Computed values

Q: What does TASK on r2SCAN geometries give for W-doped InGaZnO4 (R3m, 25% of In sites substituted, 3.1×10²¹ cm⁻³) (crystal with Ga and Zn in separate layers, periodic array of neutral dopants, at the undoped r2SCAN lattice, no spin-orbit coupling) (remark: not checked against measurements; dopant states pin the Fermi level, so the carrier count is an estimate)?
A: The total magnetization per dopant atom is 2.98 μ_B, the magnetic moment of the tungsten atom is 2.38 μ_B and the magnetic moment on the neighbours of W is -0.07 μ_B.

Task: estimate the r2SCAN meta-GGA result for ZnO (P63mc) with Nb on 2.08% of the Zn sites (8.8×10²⁰ cm⁻³) (periodic array of neutral dopants, at the undoped r2SCAN lattice, site symmetry m, no spin-orbit coupling) (remark: not checked against measurements; another form is close in energy, and other methods may prefer it).
Answer: total magnetization per dopant atom 1.06 μ_B, magnetic moment of the niobium atom 0.80 μ_B and magnetic moment on the neighbours of Nb 0.05 μ_B

Task: estimate the HSE06 on r2SCAN geometries result for B-doped 4H-SiC (P6₃mc, 1.3×10²¹ cm⁻³, 2.78% of C sites substituted) (periodic array of neutral dopants, site beside 4 Si (quasi-cubic), at the undoped r2SCAN lattice, site symmetry 3m, no spin-orbit coupling) (remark: not checked against measurements; another form is close in energy, and other methods may prefer it; its carriers are neither clearly free nor bound).
Answer: total magnetization per dopant atom 1 μ_B, magnetic moment of the boron atom 0.18 μ_B and magnetic moment on the neighbours of B 0.11 μ_B

Q: What does LAK on r2SCAN geometries give for Ti-doped InGaZnO4 (R3m, 25% of Ga sites substituted, 3.1×10²¹ cm⁻³) (crystal with Ga and Zn in separate layers, periodic array of neutral dopants, at the undoped r2SCAN lattice, no spin-orbit coupling) (remark: not checked against measurements; dopant states pin the Fermi level, so the carrier count is an estimate)?
A: The total magnetization per dopant atom is 0.38 μ_B, the magnetic moment of the titanium atom is 0.33 μ_B and the magnetic moment on the neighbours of Ti is -0.02 μ_B.

Q: What does r2SCAN meta-GGA give for 4H-SiC (P63mc) with N on 1.56% of the Si sites (7.6×10²⁰ cm⁻³) (periodic array of neutral dopants, site beside 4 C (quasi-cubic), at the undoped r2SCAN lattice, site symmetry m, no spin-orbit coupling) (remark: not checked against measurements; another form is close in energy, and other methods may prefer it)?
A: The total magnetization per dopant atom is 1 μ_B, the magnetic moment of the nitrogen atom is 0.22 μ_B and the magnetic moment on the neighbours of N is 0.28 μ_B.

Q: What does TASK on r2SCAN geometries give for ZnO (P63mc) with Mo on 2.08% of the Zn sites (8.8×10²⁰ cm⁻³) (periodic array of neutral dopants, at the undoped r2SCAN lattice, no spin-orbit coupling) (remark: not checked against measurements)?
A: The total magnetization per dopant atom is 2.27 μ_B, the magnetic moment of the molybdenum atom is 1.90 μ_B and the magnetic moment on the neighbours of Mo is 0.04 μ_B.

Task: estimate the r2SCAN meta-GGA result for InGaZnO4 (R3m) with W on 11.1% of the Zn sites (1.4×10²¹ cm⁻³) (crystal with Ga and Zn in separate layers, periodic array of neutral dopants, at the undoped r2SCAN lattice, site symmetry m, no spin-orbit coupling) (remark: not checked against measurements).
Answer: total magnetization per dopant atom 2.05 μ_B, magnetic moment of the tungsten atom 1.49 μ_B and magnetic moment on the neighbours of W 0.13 μ_B

Q: What does TASK on r2SCAN geometries give for Ti-doped InGaZnO4 (R3m, 25% of Zn sites substituted, 3.1×10²¹ cm⁻³) (crystal with Ga and Zn in separate layers, periodic array of neutral dopants, at the undoped r2SCAN lattice, no spin-orbit coupling) (remark: not checked against measurements; dopant states pin the Fermi level, so the carrier count is an estimate)?
A: The total magnetization per dopant atom is 1.23 μ_B, the magnetic moment of the titanium atom is 1.13 μ_B and the magnetic moment on the neighbours of Ti is -0.14 μ_B.

Q: What does r2SCAN meta-GGA give for ZnO (hexagonal, P63mc) with 6.25% Ti occupancy on the Zn site (2.6×10²¹ cm⁻³) (periodic array of neutral dopants, at the undoped r2SCAN lattice, no spin-orbit coupling) (remark: not checked against measurements)?
A: The total magnetization per dopant atom is 0.92 μ_B, the magnetic moment of the titanium atom is 0.81 μ_B and the magnetic moment on the neighbours of Ti is -0.03 μ_B.

Q: What does r2SCAN meta-GGA give for InGaZnO4:Nb (R3m) at a doping concentration of 7.7×10²⁰ cm⁻³ (6.25% of Ga replaced) (crystal with Ga and Zn in separate layers, periodic array of neutral dopants, at the undoped r2SCAN lattice, site symmetry m, no spin-orbit coupling) (remark: not checked against measurements; another form is close in energy, and other methods may prefer it)?
A: The total magnetization per dopant atom is 0.89 μ_B, the magnetic moment of the niobium atom is 0.68 μ_B and the magnetic moment on the neighbours of Nb is 0.04 μ_B.

Task: estimate the HSE06 on r2SCAN geometries result for Bi-doped 4H-SiC (P6₃mc, 1.3×10²¹ cm⁻³, 2.78% of C sites substituted) (periodic array of neutral dopants, site beside 4 Si (hexagonal), at the undoped r2SCAN lattice, site symmetry 3m, no spin-orbit coupling) (remark: not checked against measurements; another form is close in energy, and other methods may prefer it; dopant states pin the Fermi level, so the carrier count is an estimate).
Answer: total magnetization per dopant atom 0.50 μ_B, magnetic moment of the bismuth atom 0.01 μ_B and magnetic moment on the neighbours of Bi 0.04 μ_B

Task: estimate the TASK on r2SCAN geometries result for 4H-SiC (P63mc) with Bi on 2.08% of the Si sites (1.0×10²¹ cm⁻³) (periodic array of neutral dopants, site beside 4 C (quasi-cubic), at the undoped r2SCAN lattice, site symmetry 3m, no spin-orbit coupling) (remark: not checked against measurements; another form is close in energy, and other methods may prefer it).
Answer: total magnetization per dopant atom 0.27 μ_B, magnetic moment of the bismuth atom 0.05 μ_B and magnetic moment on the neighbours of Bi 0.10 μ_B